Simulation summary

compound & system & theory & remark & ¹¹⁵In NQCC (C_Q) [MHz] \\
\hline
a-InZnO (In:Zn = 1:1) & In atom (bonded to 6 O; to 5 O without the defect; 3.82 Å from the defect) at an O vacancy (charge +2; the missing O was bonded to 3 In and 1 Zn; nearest metals Zn at 2.1 Å, In at 2.2 Å, In at 2.5 Å, In at 2.7 Å and Zn at 3.4 Å) & HSE06 on r2SCAN geometries & such values missed their lab check, which had only other elements; a learned potential made the glass & -308 \\